Computed values

[r2SCAN] Ti2AlN (P6_3/mmc, #194), Li_i diffusion (remark: a structure wasn't relaxed in its final electronic state): Bader charge of Li in the lowest-energy configuration = 0.76 e, μ(Li) in the lowest-energy state = 0 Bohr magnetons, relaxation volume Ω_rel of the lowest-energy state = 8.3 Å^3, minimum Li-Al distance in the ground state = 2.15 Å, minimum Li-Ti distance in the ground state = 2.79 Å
[r2SCAN] ScAl (Pm-3m), Li migration by the vacancy mechanism, on Al's site, paired with a vacancy of Al: Bader charge of Li in the lowest-energy configuration = 0.82 e, μ(Li) in the lowest-energy state = 0 Bohr magnetons, relaxation volume Ω_rel of the lowest-energy state = 0.0 Å^3, minimum Li-Sc distance in the ground state = 2.88 Å, minimum Li-Al distance in the ground state = 3.32 Å
[r2SCAN] β-Ga2O3 (C2/m), Cl on O's site next to Li on Ga's site, charge -1, on the Ga site with 4 O at 1.84 to 1.87 Å and the O site with 3 Ga at 1.84 to 1.94 Å, atom: Li with 3 O at 1.81 to 1.85 Å and 1 Cl at 2.28 Å, part of the defect: ground-state Bader charge of Li = 0.84 e